{"compound": "ordered AuZn₀.₇₅Cd₀.₂₅", "space_group": "R-3m", "method": "WC", "remark": "doubtful: it includes the strain energy of another functional's geometry", "energy of mixing from AuCd and AuZn in the R-3m structure [meV/atom]": 22.84}
{"compound": "ordered AuZn₀.₅Cd₀.₅", "space_group": "P2/m", "method": "GGA-PBE", "remark": "doubtful: it includes the strain energy of another functional's geometry", "energy of mixing from AuCd and AuZn in the R-3m structure [meV/atom]": 24.46}